{"compound": "theta-Al₂O₃", "system": "pair made of the Al vacancy and a N-for-O substitution, charge -2, spin 1, on the Al site with 4 O at a mean 1.77 Å and the O site with 3 Al at a mean 1.83 Å, about Cs symmetry, nucleus: O with 3 Al at 1.76 to 1.85 Å, 2.7 Å from the atom with the most spin, mean of 2 alike", "method": "DFT-HSE06", "p contribution to the site's PAW-sphere spin magnetisation [electrons]": 0.017}
{"compound": "o-HfO₂", "space_group": "Pca2₁", "system": "Sr-for-Hf substitution, charge -1, spin 1/2, about C1 symmetry, nucleus: O with 1 O at 2.07 Å, 2 Hf at 2.08 Å and 1 Sr at 2.33 Å, with the most spin", "method": "DFT-HSE06", "remark": "this charge is never the stable one; the electron may be partly the host's own", "p contribution to the site's PAW-sphere spin magnetisation [electrons]": 0.513}
{"compound": "α-quartz SiO2", "space_group": "P3221", "system": "Hf on Si's site next to interstitial Cu, charge +2, spin 1/2, about C1 symmetry, nucleus: O with 2 Si at 1.62 to 1.65 Å, 2.61 Å from the atom with the most spin", "method": "DFT-HSE06", "p contribution to the site's PAW-sphere spin magnetisation [electrons]": 0.009}
{"compound": "rutile SnO2", "space_group": "P42/mnm", "system": "Mn on Sn's site, charge 0, spin 3/2, about D2h symmetry, nucleus: O with 1 Mn at 1.94 Å and 2 Sn at 2.08 to 2.09 Å, 1.94 Å from the atom with the most spin, mean of 4 alike", "method": "DFT-HSE06", "p contribution to the site's PAW-sphere spin magnetisation [electrons]": -0.023}